At the PBEsol level, sinoite (disilicon dinitride oxide) (+3.6% biaxial strain in the (010) plane, other dimensions held) (remark: without LO-TO splitting) shows a highest Γ-point phonon frequency of 977 cm^-1. At the PBE level, strontium nitride fluoride (R3̄m) shows an isotropic shear modulus μ (Hill approximation) of 32.44 GPa, a Hill Young's modulus EH of 81.15 GPa, an elastic stiffness constant C11 of 118.3 GPa, an elastic stiffness constant C12 of 32.23 GPa and an elastic stiffness constant C13 of 27.65 GPa. At the r2SCAN level, PbSi3CGe3 (Pmm2) (remark: doubtful: it includes the strain energy of another functional's geometry) shows a formation energy of 0.28 eV atom⁻¹. At the PBE level, PbFe2ZrO6 (R3) (remark: doubtful) shows a hole effective mass (harmonic mean over directions) of 1.870 m0.